Compound; Space group; System; Functional; Tensile surface stress τ averaged over in-plane directions [N/m]
Al2Zr3(101) slab; #136; top layer ZrAl, then Zr; r2SCAN; 0.7